Computed values

According to HSE, the (010) Y3Au4Ga2 surface in #12 (9.0 Å film) has a WF of 3.98 eV.

According to HSE, W2Ru5Cu in #38 has a density of electronic states g(E) within roughly 0.4 eV on either side of the Fermi level of 0.531 states/eV per atom.

According to HISS, WMoRu5Ir in Amm2 has a density of electronic states g(E) within roughly 0.4 eV on either side of the Fermi level of 0.581 states/eV per atom.

At the mBEEF level, Ba3CaGa3 in #194 shows a density of electronic states g(E) within roughly 0.4 eV on either side of the Fermi level of 0.577 states/eV per atom.

At the LDA level, the (101) Y5Sc4In4 surface in #87 (8.8 Å film) shows a WF of 3.49 eV.

According to HISS, the neutral sulfur vacancy (VS) in a sheet of NiTeS (36-atom cell) has a calculated energy gap between occupied and unoccupied states of 0.187 eV.

According to HSE, a neutral Mo-on-Li antisite in Li2MoOF5 in Cm (27-atom cell) (remark: doubtful) has a calculated maximum bandgap in the neighbourhood of the Fermi energy of 0.964 eV.

According to r²SCAN, the (100) surface of Mo4Cr3 in I4/mmm (4.5 Å film) has a nearest-neighbor distance averaged over all atoms of 2.390 Å, a geometric slab thickness excluding atomic radii of 2.971 Å and a min. internuclear distance of 1.947 Å.

According to r²SCAN, the (11-20) CoPt2Cu2 surface in #160 (8.0 Å film) has a surface energy γ of 1.97 J m-2.

At the HSE level, the (001) Pd4Te surface in #114 (14.4 Å film) shows a calculated VBM–CBM gap of 0.00 eV.

According to PET-OMat-S (machine-learned potential), Ag2AuSn in #63 (remark: doubtful: the cell and its end members may not have kept one structure) has an alloy formation enthalpy from the Cmcm parent compounds Au3Sn and Ag3Sn of -14.02 meV per atom.

According to HSE, BaAu2SnS4 in I222 has a calculated smallest direct gap of 2.279 eV.

According to LDA, the (110) Hf2TaIr surface in #123 (9.2 Å film) (remark: doubtful: it includes the strain energy of another functional's geometry) has a surface energy γ of 2.39 J m-2.

As measured, CaF2 (Fm-3m) has a = 5.46 Å (fluorite, 298 K). According to HSE, CaF2 in Fm-3m has an a-axis length of 5.468 Å.

At the LDA level, a (001) thin film of Fe4Al3 (about 10 Å thick ({100} on the underlying cubic axes), with Ga for the outermost Al) shows a WF of 4.28 eV.

At the HSE level, SrAg2Bi2 in #129 (remark: doubtful: it includes the strain energy of another functional's geometry) shows a formation enthalpy of -0.41 eV atom⁻¹.

At the sX-LDA level, the (11-20) surface of Mg2Cd2S3Te in P3m1 (10.5 Å film) shows a conduction band minimum below the vacuum level of 3.91 eV.

At the r²SCAN level, the neutral nitrogen self-interstitial (N_i) in ScHf5N5 in #2 (33-atom cell) shows a largest atomic shift in the host crystal of 0.035 Å.

At the WC level, sulfur incorporated on the tellurium sublattice (STe) in Sn3Te in #123 (1 in 8) (remark: doubtful: it includes the strain energy of another functional's geometry) shows an energy of substitution of -0.23 eV.

At the LDA level, Y4NiPd3Si2 in Cm shows a density of electronic states g(E) within roughly 0.4 eV on either side of the Fermi level of 0.667 states/eV per atom.

According to r²SCAN, Sr2YAgSe4 in #10 has a bulk modulus B of 54 GPa.

At the BEEF-vdW level, a (100) thin film of Lu2Ni2In (about 7 Å thick, with Sc for the outermost Lu) shows a density of electronic states g(E) within roughly 0.2 eV on either side of the Fermi level of 0.803 states/eV per atom.

According to r²SCAN+SOC, the (0001) surface of Mg2Sc2Ag3 in R-3m (7.1 Å film) has a density of electronic states g(E) within roughly 0.2 eV on either side of the Fermi level of 0.697 states/eV per atom.

At the vdW-DF2 level, Ca2Nb2SnGe in #63 (remark: doubtful: it includes the strain energy of another functional's geometry) shows a formation enthalpy of -0.29 eV atom⁻¹.